## CoTi$_2$Se$_4$ (C2/m)
r²SCAN results
remark: doubtful
ΔH$_f$: -1.10 eV atom⁻¹

## CdSn$_7$O$_8$ (Pmm2), atomically thin sheet, 1L
r²SCAN results
remark: doubtful: it includes the strain energy of another functional's geometry
ΔH$_f$: -1.25 eV atom⁻¹